DFT results

Calculations on rhombohedral Fe$_7$Mn in R-3m with DFT (r2SCAN) yield a density of 7.63 g/cm³, an energy above competing phases of 57 meV/atom, a cohesive energy of 4.43 eV/atom and a states at Fermi level of 0.66 per eV per atom. With r2SCAN+rVV10, we obtain for monoclinic CuTe$_2$I in P2$_1$/c a density of 5.62 g/cm³, an energy above competing phases of 37 meV/atom and a cohesive energy of 2.75 eV/atom. With r2SCAN+rVV10, we obtain for tetragonal TlTaP$_2$ in I4/mcm a density of 7.39 g/cm³, an energy above competing phases of 591 meV/atom, a cohesive energy of 4.44 eV/atom and a states at Fermi level of 0.09 per eV per atom. With r2SCAN+rVV10, we obtain for Pb2InSe2Br in P3m1 a density of 6.88 g/cm³, an energy above competing phases of 47 meV/atom and a cohesive energy of 3.28 eV/atom. With DFT (r2SCAN), we obtain for GaCsGe2O6 in #20 a density of 4.12 g/cm³ and a cohesive energy of 4.76 eV/atom. Calculations on Sr2Mg2AgP3 in P63/mmc with DFT (r2SCAN) yield a density of 3.78 g/cm³, an energy above competing phases of 3 meV/atom and a cohesive energy of 3.56 eV/atom. With DFT (r2SCAN), we obtain for ZnSiAs2 in Pna21 a density of 4.70 g/cm³ and a cohesive energy of 3.24 eV/atom. In experiments on ZnSiAs2 (chalcopyrite, I-42d), the density is 4.7 g/cm³. With DFT (r2SCAN), we obtain for rhombohedral SnHf$_2$BaO$_6$ in R3m a density of 8.08 g/cm³, an energy above competing phases of 87 meV/atom and a cohesive energy of 6.67 eV/atom. With r2SCAN+rVV10, we obtain for trigonal AsTeI in P3m1 a density of 5.72 g/cm³, an energy above competing phases of -31 meV/atom and a cohesive energy of 2.46 eV/atom. With DFT (r2SCAN), we obtain for tetragonal Ir$_2$NpSi$_2$ in P4/nmm a density of 13.32 g/cm³, an energy above competing phases of -115 meV/atom, a cohesive energy of 6.62 eV/atom and a states at Fermi level of 0.49 per eV per atom. Calculations on 1T-niobium disulfide with optB86b-vdW yield a density of 4.57 g/cm³ and a states at Fermi level of 0.586 per eV per atom. Experiment gives NbS2 (rhombohedral, R3m) a density of 4.4 g/cm³ (298 K). Calculations on Ba2InNbO6 in Fm-3m with DFT (r2SCAN) yield a density of 6.70 g/cm³, an energy above competing phases of -61 meV/atom and a cohesive energy of 5.90 eV/atom. Calculations on orthorhombic TiAc$_2$O$_5$ in Pnma with DFT (r2SCAN) yield a density of 7.22 g/cm³, an energy above competing phases of -1 meV/atom and a cohesive energy of 6.88 eV/atom. Calculations on BiInTeSe2 in R3m with DFT (r2SCAN) yield a density of 6.69 g/cm³, an energy above competing phases of 78 meV/atom and a cohesive energy of 2.84 eV/atom. Calculations on tetragonal PbIn$_4$Sr$_6$ in P4/mmm with DFT (r2SCAN) yield a density of 4.96 g/cm³, a cohesive energy of 2.66 eV/atom and a states at Fermi level of 0.524 per eV per atom. With DFT-PBEsol, we obtain for Li2Ti4N5 in P-3m1 a density of 4.63 g/cm³ and a states at Fermi level of 0.30 per eV per atom. With DFT-PBEsol, we obtain for cubic Pt$_2$ScCa in Fm-3m a density of 10.68 g/cm³ and a states at Fermi level of 0.45 per eV per atom. Calculations on orthorhombic Ni$_5$LaSb$_3$ in Cmcm with DFT (r2SCAN) yield a density of 8.39 g/cm³, an energy above competing phases of 45 meV/atom, a cohesive energy of 4.29 eV/atom and a states at Fermi level of 0.64 per eV per atom. Calculations on tetragonal PdBaH$_2$ in P4/mbm with DFT (r2SCAN) yield a density of 6.27 g/cm³, an energy above competing phases of 12 meV/atom, a cohesive energy of 3.29 eV/atom and a states at Fermi level of 0.05 per eV per atom. With DFT-PBEsol, we obtain for Sr6CaH12Br2 in P-6 a density of 3.75 g/cm³. Calculations on rhombohedral strontium uranate (SrUO$_4$) in R-3m with DFT (r2SCAN) yield a density of 7.86 g/cm³ and a cohesive energy of 6.55 eV/atom. With DFT (r2SCAN), we obtain for tetragonal Os$_4$Ta in I4/m a density of 21.07 g/cm³, an energy above competing phases of 112 meV/atom, a cohesive energy of 8.13 eV/atom and a states at Fermi level of 0.74 per eV per atom. With DFT (r2SCAN), we obtain for rhombohedral thallium bismuth sulfide (TlBiS$_2$) in R3m a density of 7.18 g/cm³, an energy above competing phases of 12 meV/atom and a cohesive energy of 3.05 eV/atom. Calculations on ThCr2Si2-type KNi2Se2 in I4/mmm with DFT (r2SCAN) yield a density of 5.18 g/cm³, an energy above competing phases of 39 meV/atom, a cohesive energy of 3.67 eV/atom and a states at Fermi level of 0.55 per eV per atom.